compound & symmetry & system & theory & remark & result \\
\hline
chalcopyrite CuAlSe$_{2}$ & - & temperature: 300 & r²SCAN & - & κ$_{L}$ along c at room temperature (r2SCAN-BTE) 6.12 W/m·K \\
fluorite-type CoSi2 & Fm-3m & - & r2SCAN, for the best-conducting or the mean polarisation & above a zero of ε1 at 1.92 eV that is too damped to count & first plasmon energy E$_{p}$ (best-conducting or mean polarisation) 21.05 eV \\
Pd3Ag5 & R-3m & - & rev-vdW-DF2 & - & volume per atom 16 Å^3/atom \\
ZnAl$_{2}$GeN$_{4}$ & Pmn2$_{1}$, orthorhombic & - & r2SCANh & - & net magnetic moment μ 0.0 μ_B/atom \\
C$_{2}$F$_{6}$(13$\bar{1}$) & C2/m, monoclinic & - & r2SCAN+rVV10 & - & γ$_{surf}$ 0.1 J m-2 \\
Nd$_{3}$TmO$_{6}$ & R$\bar{3}$, rhombohedral & - & HSE06 & 4f levels left out & theoretical E$_{gap}$ 5.5 eV \\
Hf$_{3}$Co$_{8}$Cu & R3m, rhombohedral & - & r²SCAN & - & largest atomic magnetic moment 1.68 μB; net magnetization 0.72 T; unsigned degree of spin polarisation at E$_{F}$ 53 %; energy gain of the FM state over the most stable alternative spin configuration 56 meV per magnetic atom \\
V$_{3}$Zn & Cmmm, orthorhombic & - & r²SCAN & - & ΔE$_{f}$ 0.0 eV/atom \\
Sr$_{3}$Pd$_{2}$ & I4/mmm, tetragonal & - & r2SCAN+rVV10 & - & shear modulus 16 GPa; Young's modulus E 40 GPa \\
Hf$_{3}$Nb$_{2}$Ga$_{3}$ & P6$_{3}$/mcm, hexagonal & - & r²SCAN & - & degree of cancellation of the positive thermal expansivity contribution by negative-γ phonon modes at room temperature (r2SCAN meta-GGA) 0.00 %; mean linear thermal expansion coefficient at room temperature within the full quasi-harmonic approximation (r2SCAN) 7.5 ppm/°C; thermal mismatch stress per kelvin on silicon (r2SCAN thermal expansion) 1.39 MPa/K \\
Mg$_{2}$ZrIn$_{4}$ & I4/mmm, tetragonal & - & r²SCAN & - & ΔE$_{f}$ -0.3 eV/atom \\
Hf$_{5}$Al$_{3}$C & P6$_{3}$/mcm, hexagonal & - & r²SCAN & - & volume per atom 18 Å^3/atom \\
AgCu2AsTe4 & I-42m & (213) surface & r2SCAN+rVV10 & - & γ$_{surf}$ 0.5 J m-2 \\
Ra$_{3}$WO$_{6}$ & Fm$\bar{3}$m, cubic & - & r²SCAN & - & electronic part of the relative permittivity at the r²SCAN level 4.21 \\
GdCo2 & Fd-3m & gap: HSE06 & an index that was given by hand & with an index that was given by hand & mask ΔBF between two pitches 11.1 nm; film thickness required to reach an optical density of 3 at 193 nm 65 nm; dense-line contrast of the mask 94.5 %; optical constant n of the film at a wavelength of 193 nm 1.20; Im(ñ) of the film at 193 nm 1.70 \\
ScGa3N4 & Cm & - & DD-r2SCANH with spin-orbit coupling & - & difference between the lowest direct and fundamental band gaps (E$_{dir}$ − E$_{g}$) in DD-r2SCANH 0.05 eV \\
Bi$_{4}$MgO$_{9}$ & P2/c, monoclinic & - & HSE06 & - & HSE06 BTE lattice thermal conductivity κ$_{L}$ in the best-conducting direction at room temperature 1.42 W/m·K \\
AgPb$_{4}$(010) & Ccce, orthorhombic & - & r²SCAN & - & γ$_{surf}$ 0.3 J m-2 \\
W2AlB2 & P4/mbm & (310) surface & r²SCAN & - & γ$_{surf}$ 2.9 J m-2 \\
Mn$_{7}$F$_{16}$ & R$\bar{3}$, rhombohedral & - & r2SCAN+U & - & shear modulus 26 GPa; Young's modulus E 69 GPa \\
Ba$_{3}$CdO & I4/mcm, tetragonal & - & r2SCAN+rVV10 & - & net magnetic moment μ 0.0 μ_B/atom \\
Pr2C2H & P21/m & - & r²SCAN & 4f moments left out & net magnetic moment μ 0.0 μ_B/atom \\
Sc$_{3}$CrC$_{4}$ & Immm, orthorhombic & - & r2SCAN+rVV10 & - & volumetric mass density 4.25 g/cm³; energy relative to competing phases -35 meV per atom; cohesive energy 6.48 eV/atom; total density of states (TDOS) at E$_{F}$ 0.07 per eV per atom \\
In2GeSe & I-42d & - & r2SCAN+rVV10 & - & lattice thermal conductivity along the most conductive direction at room temperature (BTE, r2SCAN) 6.53 W/m·K \\
KZrSnF$_{7}$ & Pnma, orthorhombic & - & PBE0 & - & ΔE$_{f}$ -3.3 eV/atom \\
Ca$_{3}$UO$_{6}$(11$\bar{2}$0) & R$\bar{3}$, rhombohedral & - & r2SCAN+rVV10 & - & γ$_{surf}$ 1.2 J m-2 \\
Er$_{3}$RuC$_{4}$ & Immm, orthorhombic & - & r2SCAN, for the best-conducting or the mean polarisation & above a zero of ε1 at 0.79 eV that is too damped to count & first plasmon energy E$_{p}$ (best-conducting or mean polarisation) 17.48 eV \\
Cd3BeO4 & Pmn21 & - & r²SCAN & - & lattice thermal conductivity along the most conductive direction at room temperature (BTE, r2SCAN) 5.69 W/m·K \\
chalcopyrite BeSiAs2 & I-42d & - & ensemble Monte Carlo (on r2SCAN's valleys corrected by HSE06) & - & relative decrease in electron velocity between the peak-velocity field and twice that field 6 %; peak electron drift velocity 1.14 10⁷ cm/s; field required for 90% of maximum electron velocity 44 kV/cm; electron drift mobility in the field direction from Monte Carlo simulation 730 cm²/Vs; average energy per electron in an electric field of 100 kV/cm 0.168 eV; electron v$_{avg}$ from x = 0 to 50 nm under an applied field of 100 kV/cm 1.28 10⁷ cm/s \\
IrAl$_{3}$ & P6$_{3}$/mmc, hexagonal & gap: HSE06, wavelength: 193, period: 100, width: 30, height: 150 & r2SCAN, with independent particles & - & optical constant n of the film at a wavelength of 193 nm 2.32; Im(ñ) of the film at 193 nm 2.98 \\
sinnerite (Cu$_{6}$As$_{4}$S$_{9}$) & - & - & HSE06 & - & theoretical minimum direct band gap 1.07 eV; theoretical E$_{g}$^SOC 1.03 eV \\
MgSnAsP & Cc, monoclinic & temperature: 300 & Boltzmann equation in r2SCAN & - & lattice thermal conductivity (κ$_{xx}$ + κ$_{yy}$ + κ$_{zz}$)/3 at room temperature (r2SCAN, BTE) 13.96 W/m·K; κ$_{lat}$ along the lowest-conductivity axis (T = 300 K, r²SCAN) 12.3 W/m·K; anisotropy factor κ$_{lat}$(max)/κ$_{lat}$(min) at room temperature from the BTE with the r2SCAN meta-GGA 1.31; mean relative phonon linewidth at room temperature (BTE, r2SCAN) 0.83 %; fractional contribution of intermode tunnelling to κ$_{ph}$ at room temperature from the phonon Boltzmann equation in r2SCAN 0.51 % \\